DFT results

We ran B3LYP-D4/C-PCM with no outer waters on [Ge(C9H6NO)(OH)3]⁰(aq) (trigonal bipyramidal, singlet, ligand bound by 1 phenolic O and 1 ring N; ligand, in any protonation state: 8-hydroxyquinolinate) and found that its highest ν_harm is 3799 cm-1.
When an O atom (bonded to 3 In at 2.10 to 2.18 Å) in amorphous In-Zn oxide (In:Zn = 2:1) (defect-free, quenched sample 8) is calculated with HSE06 on r2SCAN geometries (remark: such values missed their lab check; a learned potential made the glass), the C_Q (e²qQ/h) of ¹⁷O is 4.57 MHz.
When Al on Si's site next to C on Si's site in 4H-SiC (P63mc) (in its lowest form at each charge) is calculated with hybrid DFT (HSE06) (remark: not checked against measurements), the ΔE_form at ε_vol = -1.5% (hydrostatic), q = -1, E_F at VBM is -142 meV, the ΔE_form at ε_vol = +1.5% (hydrostatic), q = -1, E_F at VBM is 135 meV, the E_form(ε_biax = -2%) − E_form(ε_biax = 0), (001) plane, q = -1, E_F = E_V is -428 meV, the E_form(ε_biax = +2%) − E_form(ε_biax = 0), (001) plane, q = -1, E_F = E_V is 192 meV, the strain-induced shift in formation energy for the lowest-energy defect orientation, uniaxial stress along [100], -1% strain, q = -1, E_F = E_VBM is -142 meV and the strain-induced shift in formation energy for the lowest-energy defect orientation, uniaxial stress along [100], +1% strain, q = -1, E_F = E_VBM is 10 meV.
When interstitial C (C_i) in m-ZrO2 (net spin moment: 0 μB for charge +2, 1 μB for charge +1) is calculated with HSE06 + one-dimensional multiphonon theory (remark: one charge is never the lowest (negative U); from an extrapolated curve; other routes probably dominate; depends on where the coupling is taken; such values missed their lab check badly, and real capture can be far faster), the electron capture cross section by direct multiphonon emission at 300 K for the defect in charge state +2 is 1.7e-15 cm², the electron capture cross section by direct multiphonon emission at 150 K for the defect in charge state +2 is 3e-15 cm², the electron capture cross section by direct multiphonon emission at 450 K for the defect in charge state +2 is 1.3e-15 cm², the direct multiphonon rate coefficient for electron capture at T = 300 K into the defect with initial charge q = +2 is 1.1e-08 cm³/s and the thermal activation energy of σ_n near 300 K, electron capture at q = +2 is -0.02 eV.
When an O atom (bonded to 1 Ga and 3 Zn; to 1 Ga and 2 Zn without the defect; 3.15 Å from the defect) at interstitial H (charge -1; as H on metal; nearest metals Zn at 1.6 Å, Zn at 1.7 Å, Ga at 2.8 Å, Ga at 3.3 Å and Zn at 3.4 Å) in amorphous oxide of Ga and Zn in the atomic ratio 1:1 is calculated with DFT (r2SCAN) (remark: not checked against measurements; a learned potential made the glass; usually not the lowest form at this charge; includes a lasting rearrangement of the glass; without the cell's charged background, about 0.2 eV higher per unit of positive charge; with the core hole its sign may differ), the initial-state oxygen 1s core-electron binding energy minus its mean value in the film without defects is 0.39 eV and the initial-state O 1s core-level binding energy shift relative to the same atom in the defect-free structure is 0.72 eV.
We ran r2SCAN+rVV10 on the reaction Si-OH + CH3OH → Si-OCH3 + H2O of one molecule with one Si-OH bond in amorphous SiO2 with one OH group per six Si atoms (Si36O75H6 model) (at one 1.61 Å bond picked for a low transition state, with the attacked Si bonded to 4 O, and the leaving O to 1 H and 1 Si at an angle of 121° to the bond, at the transition state) (remark: the glass is a bond-switching model; the highest of 2 saddles) and found that its imaginary-mode wavenumber with the rest of the host held rigid is 984 cm-1, its Si···O separation of the attacked centre and the leaving atom is 1.76 Å, its distance from the molecule-derived O to the attacked Si site is 1.82 Å, its distance of the transferred hydrogen atom from the molecule's oxygen atom is 1.30 Å and its leaving O–transferred H separation is 1.15 Å.
When an O atom (bonded to 2 In and 2 Ga; 3.77 Å from the defect) at interstitial H (charge -1; as a hydroxyl; nearest metals Zn at 2.3 Å, Zn at 2.4 Å, Zn at 2.6 Å, Ga at 2.8 Å and Ga at 3.5 Å) in amorphous InGaZnO_x (In/Ga/Zn molar ratio 1/2/1) is calculated with DFT (r2SCAN) (remark: such values missed their lab check; a learned potential made the glass; metals trap two of the electrons, and in HSE06 such forms are almost never as stable as charge +1; includes a lasting rearrangement of the glass), the C_Q (e²qQ/h) of ¹⁷O is 2.81 MHz and the quadrupolar asymmetry parameter η_Q is 0.72.
We ran DFT (r2SCAN) on an In atom (bonded to 5 O at 2.09 to 2.28 Å) in amorphous In-Zn oxide (In:Zn = 1:3) (defect-free, quenched sample 5) (remark: such values missed their lab check, which had only other elements; a learned potential made the glass) and found that its quadrupole coupling constant C_Q of ¹¹⁵In is 168 MHz and its quadrupolar asymmetry parameter η_Q is 0.54.
We ran DFT (r2SCAN) on a Bi substitutional on B (BiB) in cubic BAs (F-43m, No. 216) (q = +2) (remark: such values missed their lab check, which had only other elements; one k-point can split like atoms by about 0.3 eV) and found that its B 1s binding-energy shift from the defect-free crystal in the initial-state approximation (average of 11 atoms 3.5 Å from the defect center) is 0.88 eV.
When an H atom (neighbours Ga at 1.58 Å (which has 4 O); nearest O at 2.45 and 2.55 Å) at an O vacancy with one H 2.2 Å away (charge -1; as H on metal; the missing O was bonded to 3 Ga; the metals nearest to the vacant site are Ga at 1.5 Å, Ga at 1.6 Å, Ga at 2.2 Å, In at 3.2 Å and Ga at 3.4 Å) in amorphous oxide of In and Ga in the atomic ratio 1:5 is calculated with HSE06 on r2SCAN geometries (remark: such values missed their lab check, which had only other elements; a learned potential made the glass; metals trap two of the electrons, and in HSE06 such forms are almost never as stable as charge +1), the quadrupolar coupling C_Q(²H) is 0.067 MHz and the quadrupolar asymmetry parameter η_Q is 0.12.
We ran HSE06 on r2SCAN geometries on an O atom (bonded to 2 In and 1 Ga at 1.84 to 2.17 Å) in amorphous oxide of In and Ga in the atomic ratio 1:2 (defect-free, melt-quenched sample 7) (remark: such values missed their lab check; a learned potential made the glass) and found that its C_Q (e²qQ/h) of ¹⁷O is 4.34 MHz.
When CH3CHO on the (111) surface of nickel is calculated with rev-vdW-DF2, the ΔZPE of adsorption is 0.04 eV, the q_ads (Bader) is -0.46 e, the adsorbate-induced work function change, one adsorbate per 0.85 nm² is -0.55 eV and the ω_max of the adsorbate (harmonic) is 3018 cm-1.